DFT results

bare Ru(0001) slab, reaction [C3H7O]* + HfCp(NMe2)3 → NMe2* + [C3H7O]Hf(C5H5)(NMe2)2 (HfCp(NMe2)3 = (cyclopentadienyl)tris(dimethylamido)hafnium) at a full inhibitor layer of isopropanol (bound by iPrOH → C3H7O* + ½ H2; 3.8 per nm²), surface cell area 1.57 nm², p = 10 Pa by transition-state theory on r²SCAN+rVV10 (remark: not checked against measurements; an unconfirmed saddle; the separated products may be too high; with estimated vibrations) => log10(net TOF / s⁻¹) at 150 °C, without competing reactions -19.5, log10(net TOF / s⁻¹) at 250 °C, without competing reactions -17.1, log10(net TOF / s⁻¹) at 350 °C, without competing reactions -15.5
native copper oxide modeled as Cu<sub>2</sub>O(100) with 5.6 bridging OH nm⁻², reaction O-H* + Hf(NMe2)4 → O-Hf(NMe2)3* + HNMe2 (Hf(NMe2)4 = tetrakis(dimethylamido)hafnium) at a full inhibitor layer of bis(dimethylamino)dimethylsilane (bound by SiMe2(NMe2)2 + H* → SiC4H12N* + C2H7N; 1.4 per nm²), less one molecule per cell,, surface cell area 1.43 nm², p = 10 Pa by transition-state theory on r²SCAN+rVV10 (remark: not checked against measurements; an unconfirmed saddle; the separated products may be too high; with estimated vibrations) => log10(net TOF / s⁻¹) at 150 °C, without competing reactions 4.1, log10(net TOF / s⁻¹) at 250 °C, without competing reactions 4.1, log10(net TOF / s⁻¹) at 350 °C, without competing reactions 4.0
bare W(110) slab, reaction HfCp(NMe2)3 → Hf(C5H5)(NMe2)2* + NMe2* (HfCp(NMe2)3 = (cyclopentadienyl)tris(dimethylamido)hafnium) at a full inhibitor layer of butylamine (bound by BuNH2 → C4H10N* + ½ H2; 6.1 per nm²), surface cell area 1.48 nm², p = 10 Pa by transition-state theory on optB88-vdW//r²SCAN+rVV10 (remark: not checked against measurements; a surface atom is drawn up, over an unknown barrier; from a constrained structure, not a true saddle; the final products' energy is unknown; with estimated vibrations) => log10(net TOF / s⁻¹) at 150 °C, without competing reactions -125.1, log10(net TOF / s⁻¹) at 250 °C, without competing reactions -102.5, log10(net TOF / s⁻¹) at 350 °C, without competing reactions -87.2
TiN (100), bare, reaction Ru(chd)(CO)3 → RuC9H8O3* (in which its C bonds to the surface's N; Ru(chd)(CO)3 = tricarbonyl(1,3-cyclohexadiene)ruthenium), surface cell area 1.16 nm², p = 10 Pa by transition-state theory on r²SCAN+rVV10 (remark: this method missed its lab check on sticking probabilities; a structure isn't fully relaxed; the product can fall back, so it assumes a further step that takes 1 s; with estimated vibrations) => log10(net TOF / s⁻¹) at 150 °C, without competing reactions -0.5, log10(net TOF / s⁻¹) at 250 °C, without competing reactions -1.4, log10(net TOF / s⁻¹) at 350 °C, without competing reactions -3.6, log10(net TOF / s⁻¹) at 450 °C, without competing reactions -5.2
amorphous Al<sub>2</sub>O<sub>3</sub> surface with an OH density of 7.2 nm⁻², reaction [C5H7O2]* + Mo(NtBu)2(NMe2)2 → NMe2* + [C5H7O2]Mo(NtBu)2(NMe2)* (Mo(NtBu)2(NMe2)2 = bis(tert-butylimido)bis(dimethylamido)molybdenum) at a full inhibitor layer of acetylacetone (enol) (bound by Hacac + OH* → C5H7O2* + H2O; 3.6 per nm²), less one molecule per cell,, surface cell area 1.11 nm², p = 10 Pa by transition-state theory on r²SCAN+rVV10 (remark: not checked against measurements; a lower path may exist; crowded by its periodic images; one patch of a glass that a learned potential made; the product can fall back, so it assumes a further step that takes 1 s; the slab has a lower form; with estimated vibrations) => log10(net TOF / s⁻¹) at 150 °C, without competing reactions -29.3, log10(net TOF / s⁻¹) at 250 °C, without competing reactions -27.5, log10(net TOF / s⁻¹) at 350 °C, without competing reactions -26.4
amorphous SiO<sub>2</sub> surface with an OH density of 4.1 nm⁻², reaction O-H* + InCp → O-In* + CpH (InCp = (cyclopentadienyl)indium) at a full inhibitor layer of (dimethylamino)trimethylsilane (bound by SiMe3(NMe2) + H* → SiC3H9* + C2H7N; 2.8 per nm²), surface cell area 1.45 nm², p = 10 Pa by transition-state theory on r²SCAN+rVV10 (remark: not checked against measurements; one patch of a glass that a learned potential made; the slab has a lower form; with estimated vibrations) => log10(net TOF / s⁻¹) at 150 °C, without competing reactions -11.6, log10(net TOF / s⁻¹) at 250 °C, without competing reactions -9.2, log10(net TOF / s⁻¹) at 350 °C, without competing reactions -7.5
amorphous Si<sub>3</sub>N<sub>4</sub> film surface with NH<sub>2</sub> and NH site densities of 4.3 and 4.3 nm⁻², respectively, reaction N-H* + Hf(OtBu)4 → N-Hf(OtBu)3* + tBuOH (Hf(OtBu)4 = tetrakis(tert-butoxo)hafnium) at a full inhibitor layer of butanal (bound by butanal → C4H8O*; 0.9 per nm²), surface cell area 1.16 nm², p = 10 Pa by transition-state theory on r²SCAN+rVV10 (remark: not checked against measurements; an unconfirmed saddle; crowded by its periodic images; its edge-sharing tetrahedra may be unusually reactive; one patch of a glass that a learned potential made; the separated products may be too high; the slab has a lower form; with estimated vibrations) => log10(net TOF / s⁻¹) at 150 °C, without competing reactions 2.3, log10(net TOF / s⁻¹) at 250 °C, without competing reactions 0.5, log10(net TOF / s⁻¹) at 350 °C, without competing reactions -0.7
H-passivated Si(110) with a single H bonded to every outermost Si atom, reaction SnCl4 → SnCl3* + Cl* (opening one of the surface's Si-Si bonds), surface cell area 1.25 nm², p = 10 Pa by transition-state theory on optB88-vdW//r²SCAN+rVV10 (remark: r2SCAN+rVV10 missed its lab check on sticking probabilities; a lower path may exist; the product can fall back, so it assumes a further step that takes 1 s; with estimated vibrations) => log10(net TOF / s⁻¹) at 150 °C, without competing reactions -19.7, log10(net TOF / s⁻¹) at 250 °C, without competing reactions -16.1, log10(net TOF / s⁻¹) at 350 °C, without competing reactions -15.2, log10(net TOF / s⁻¹) at 450 °C, without competing reactions -14.9
bare Co(0001) slab, reaction Hf(NMe2)4 → C8H23HfN4* + H* (by C-H scission; Hf(NMe2)4 = tetrakis(dimethylamido)hafnium) at a full inhibitor layer of 3-hexyne (bound by hexyne → C6H9* + ½ H2; 3.4 per nm²), surface cell area 1.47 nm², p = 10 Pa by transition-state theory on r²SCAN+rVV10 (remark: not checked against measurements; a higher saddle may lie on the way; a product has no bond to the surface, and might desorb; assumes that the H is carried off; with estimated vibrations) => log10(net TOF / s⁻¹) at 150 °C, without competing reactions -23.8, log10(net TOF / s⁻¹) at 250 °C, without competing reactions -20.3, log10(net TOF / s⁻¹) at 350 °C, without competing reactions -17.8
a-MoO<sub>3</sub> surface (4.1 OH nm⁻²) representing the native oxide of molybdenum, reaction Hf(OiPr)4 → Hf(OiPr)3* + OiPr* (Hf(OiPr)4 = tetraisopropoxohafnium), surface cell area 1.46 nm², p = 10 Pa by transition-state theory on optB88-vdW//r²SCAN+rVV10 (remark: r2SCAN+rVV10 missed its lab check on sticking probabilities; crowded by its periodic images; from a constrained structure, not a true saddle; includes a rearrangement of the surface; one patch of a glass that a learned potential made; the product can fall back, so it assumes a further step that takes 1 s; with estimated vibrations) => log10(net TOF / s⁻¹) at 150 °C, without competing reactions 1.6, log10(net TOF / s⁻¹) at 250 °C, without competing reactions 1.3, log10(net TOF / s⁻¹) at 350 °C, without competing reactions 0.4, log10(net TOF / s⁻¹) at 450 °C, without competing reactions -2.0
bare Pt(111), reaction SiMe2(NMe2)2 → SiMe2(NMe2)* + NMe2* (SiMe2(NMe2)2 = bis(dimethylamino)dimethylsilane), 1.07 nm² cell, gas at 10 Pa by transition-state theory on optB88-vdW//r²SCAN+rVV10 (remark: r2SCAN+rVV10 missed its lab check on sticking probabilities; its electronic state is in doubt; the product can fall back, so it assumes a further step that takes 1 s; with estimated vibrations) => log10(net TOF / s⁻¹) at 150 °C, without competing reactions 0.9, log10(net TOF / s⁻¹) at 250 °C, without competing reactions 1.7, log10(net TOF / s⁻¹) at 350 °C, without competing reactions -0.4, log10(net TOF / s⁻¹) at 450 °C, without competing reactions -2.7
hydroxylated monoclinic ZrO<sub>2</sub>(-111) facet bearing 4.5 bridging OH groups per square nanometer, reaction [C6H5N]H* + Hf(NMe2)4 → [C6H5N]Hf(NMe2)3* + HNMe2 (Hf(NMe2)4 = tetrakis(dimethylamido)hafnium) at a full inhibitor layer of aniline (bound by aniline + OH* → C6H6N* + H2O; 2.3 per nm²), less one molecule per cell,, surface cell area 1.33 nm², p = 10 Pa by transition-state theory on ωB97M-V//r²SCAN+rVV10 (remark: not checked against measurements; from a constrained structure, not a true saddle; the top may be a constrained point on the way into the layer; with estimated vibrations) => log10(net TOF / s⁻¹) at 150 °C, without competing reactions 3.7, log10(net TOF / s⁻¹) at 250 °C, without competing reactions 1.7, log10(net TOF / s⁻¹) at 350 °C, without competing reactions 0.2
bare Cu(111), reaction RuO4 → RuO3* + O* at a full inhibitor layer of diethyl sulfide (bound by Et2S → C4H9S* + ½ H2; 2.7 per nm²), less one molecule per cell,, 1.48 nm² cell, gas at 10 Pa by transition-state theory on rev-vdW-DF2//r²SCAN+rVV10 (remark: not checked against measurements; its electronic state is in doubt; the product can fall back, so it assumes a further step that takes 1 s; with estimated vibrations) => log10(net TOF / s⁻¹) at 150 °C, without competing reactions -6.2, log10(net TOF / s⁻¹) at 250 °C, without competing reactions -4.8, log10(net TOF / s⁻¹) at 350 °C, without competing reactions -3.9
amorphous HfO2 with 6.7 OH per nm², reaction O-[C3H9Si]* + Hf(NMe2)4 → O-Hf(NMe2)3* + [C3H9Si]NMe2 (Hf(NMe2)4 = tetrakis(dimethylamido)hafnium) at a full inhibitor layer of (diethylamino)trimethylsilane (bound by SiMe3(NEt2) + H* → SiC3H9* + C4H11N; 2.5 per nm²), less one molecule per cell,, 1.19 nm² cell, gas at 10 Pa by transition-state theory on HSE06-D3(BJ)//r²SCAN+rVV10 (remark: not checked against measurements; an unconfirmed saddle; one patch of a glass that a learned potential made; other bonds change too; with estimated vibrations) => log10(net TOF / s⁻¹) at 150 °C, without competing reactions -14.0, log10(net TOF / s⁻¹) at 250 °C, without competing reactions -12.8, log10(net TOF / s⁻¹) at 350 °C, without competing reactions -11.9
hydroxylated (0001) surface of wurtzite ZnO with 5.6 bridging OH groups per nm², reaction O-H* + RuO4 → O-RuO3(OH)*, surface cell area 1.08 nm², p = 10 Pa by transition-state theory on optB88-vdW//r²SCAN+rVV10 (remark: r2SCAN+rVV10 missed its lab check on sticking probabilities; a higher saddle may lie on the way; includes a rearrangement of the surface; other bonds change too; the path was followed in a higher electronic state; the polar slab has an unscreened field; the product can fall back, so it assumes a further step that takes 1 s) => log10(net TOF / s⁻¹) at 150 °C, without competing reactions -2.1, log10(net TOF / s⁻¹) at 250 °C, without competing reactions -4.1, log10(net TOF / s⁻¹) at 350 °C, without competing reactions -5.4, log10(net TOF / s⁻¹) at 450 °C, without competing reactions -6.4
bare Mo(110) slab, reaction C2H5S* → C2H5* + S* at a full inhibitor layer of diethyl sulfide (bound by Et2S → C2H5S* + C2H5*; 2.6 per nm²), 1.54 nm² supercell by transition-state theory on rev-vdW-DF2//r²SCAN+rVV10 (remark: r2SCAN+rVV10 missed its lab check on layers' densities and losses; other bonds change too; the loss may only thin the layer; the product can fall back, so it assumes a further step that takes 1 s; the products may lie far above their lowest places; the reference surface relaxed to a lower form) => log10(net TOF / s⁻¹) at 150 °C, without competing reactions 4.7, log10(net TOF / s⁻¹) at 250 °C, without competing reactions 3.8, log10(net TOF / s⁻¹) at 350 °C, without competing reactions 3.2, log10(net TOF / s⁻¹) at 450 °C, without competing reactions 2.8
amorphous TiO<sub>2</sub> surface with an OH density of 4.1 nm⁻², reaction C6H11* + H2 → C6H12 + H* at a full inhibitor layer of 3-hexyne (bound by hexyne + H* → C6H11*; 2.7 per nm²), surface cell area 1.46 nm², p = 10 Pa by transition-state theory on rev-vdW-DF2//r²SCAN+rVV10 (remark: r2SCAN+rVV10 missed its lab check on layers' densities and losses; one patch of a glass that a learned potential made; the loss may only thin the layer; with estimated vibrations) => log10(net TOF / s⁻¹) at 150 °C, without competing reactions -33.7, log10(net TOF / s⁻¹) at 250 °C, without competing reactions -26.8, log10(net TOF / s⁻¹) at 350 °C, without competing reactions -22.1, log10(net TOF / s⁻¹) at 450 °C, without competing reactions -18.7
amorphous InGaZnO4 with 6.9 OH per nm², reaction O-[C3H9Si]* + Ru(EtCp)2 → O-Ru(EtCp)* + [C3H9Si]EtCp (Ru(EtCp)2 = bis(ethylcyclopentadienyl)ruthenium) at a full inhibitor layer of (dimethylamino)trimethylsilane (bound by SiMe3(NMe2) + H* → SiC3H9* + C2H7N; 3.4 per nm²), less one molecule per cell,, 1.16 nm² cell, gas at 10 Pa by transition-state theory on optB88-vdW//r²SCAN+rVV10 (remark: not checked against measurements; from a constrained structure, not a true saddle; one patch of a glass that a learned potential made; the final products' energy is unknown; the slab has a lower form; with estimated vibrations) => log10(net TOF / s⁻¹) at 150 °C, without competing reactions -58.6, log10(net TOF / s⁻¹) at 250 °C, without competing reactions -47.8, log10(net TOF / s⁻¹) at 350 °C, without competing reactions -40.4
bare CoSi<sub>2</sub>(111) with the surface stacking sequence Si/Co/Si, reaction SiMe3(NMe2) → SiMe3* + NMe2* (SiMe3(NMe2) = (dimethylamino)trimethylsilane), surface cell area 1.10 nm², p = 10 Pa by transition-state theory on rev-vdW-DF2//r²SCAN+rVV10 (remark: this method missed its lab check on sticking probabilities; the product can fall back, so it assumes a further step that takes 1 s; with estimated vibrations) => log10(net TOF / s⁻¹) at 150 °C, without competing reactions -7.1, log10(net TOF / s⁻¹) at 250 °C, without competing reactions -8.5, log10(net TOF / s⁻¹) at 350 °C, without competing reactions -9.3, log10(net TOF / s⁻¹) at 450 °C, without competing reactions -10.0
AlN(0001), with NH2 on three in four of the top Al atoms and NH3 on the rest, carrying the product of Ru(tmm)(CO)3 → Ru(tmm)(CO)2* + CO, reaction Ru(tmm)(CO)2* + H2 → Ru(tmm)(CO)2(H2) (which leaves the surface), surface cell area 1.00 nm², p = 10 Pa by transition-state theory on r²SCAN+rVV10 (remark: not checked against measurements; the polar slab has an unscreened field; the precursor's own reaction is doubtful) => log10(net TOF / s⁻¹) at 150 °C, without competing reactions -4.9, log10(net TOF / s⁻¹) at 250 °C, without competing reactions -3.1, log10(net TOF / s⁻¹) at 350 °C, without competing reactions -1.8, log10(net TOF / s⁻¹) at 450 °C, without competing reactions -0.9
germanium (100) surface, 2×1 dimer reconstruction, with one hydrogen atom on each dimer atom, reaction Ge-H* + BCl3 → Ge-Cl* + BHCl2, surface cell area 1.28 nm², p = 10 Pa by transition-state theory on ωB97M-V//r²SCAN+rVV10 (remark: r2SCAN+rVV10 missed its lab check on sticking probabilities) => log10(net TOF / s⁻¹) at 150 °C, without competing reactions -3.5, log10(net TOF / s⁻¹) at 250 °C, without competing reactions -2.8, log10(net TOF / s⁻¹) at 350 °C, without competing reactions -2.2, log10(net TOF / s⁻¹) at 450 °C, without competing reactions -1.8